DFT results

La7Te8 (P4_332)
functional: r2SCAN+rVV10
bulk modulus: 51 GPa

HoScGa (Pnma), (013) surface
functional: r²SCAN
surface energy: 1.32 J/m²

CsAgSe (001) (P4/nmm)
functional: r2SCAN+rVV10
surface energy: 0.19 J/m²

BePO2N (11-1) (Cc)
functional: r²SCAN
surface energy: 1.58 J/m²

LiCa3Y4Ir16 (P-43m)
functional: r²SCAN
volume: 17.6 Å³ per atom

TaV3O4(PO4)4 (P4), temperature: 300
functional: r2SCAN+U
lattice thermal conductivity in its best direction at 300 K by the Boltzmann equation in r2SCAN+U: 7.63 W/(m K)
mean lattice thermal conductivity with one isotope of each element at 300 K by the Boltzmann equation in r2SCAN+U: 6.21 W/(m K)
share of the heat-carrying phonons' scattering that is by four-phonon collisions at 300 K by the Boltzmann equation in r2SCAN+U: 6.9 %
free path beyond which half of the heat is carried at 300 K by the Boltzmann equation in r2SCAN+U: 50.4 nm
lattice thermal conductivity along a at 300 K by the Boltzmann equation in r2SCAN+U: 7.63 W/(m K)
lattice thermal conductivity along b at 300 K by the Boltzmann equation in r2SCAN+U: 7.63 W/(m K)

ScZr6N8 (Fm-3m)
functional: r²SCAN
energy of formation: -1.90 eV per atom

C14 TmOs2
functional: r²SCAN
phonon-limited resistivity at 300 K along the best direction: 53.57 μΩ cm